Calculated properties

Compound  Case  Method  Remark  Si 2p3/2 binding energy (referenced to the vacuum level of the adsorbate-free surface, calibrated to one measured line) [eV]  XPS chemical shift of Si 2p3/2 from the substrate component [eV]  Initial-state contribution to the Si 2p3/2 core-level shift relative to the substrate peak [eV]  Si 2p3/2 final-state shift vs. the substrate line [eV]
Si(100)-(2×1):H,NH₂ with one of each on every dimer and all NH₂ along the same edge of the row  Si atom (bonded to 3 Cl and Si, and to N of the surface) of intact adsorbed Si2Cl6, 0.85 nm⁻² coverage  r2SCAN ΔSCF on r2SCAN+rVV10 geometries  its lab check passed, but had no case like this  106.72  3.47  2.40  1.07